Simulation summary

an O vacancy near the interface of amorphous Al2O3 on amorphous In3GaZn2O8, 1.3 Å into the amorphous In3GaZn2O8 from interface 1
functional: HISS
remark: one site in one model; one charge is only metastable; the glass itself may hold the carrier; a nearby site is lower; a lower state of another sort isn't counted; a lower structure may be missing; the same calculation in HSE06 missed its lab check
E(+2/0) − E_V, with E_V of amorphous In3GaZn2O8: 3.33 eV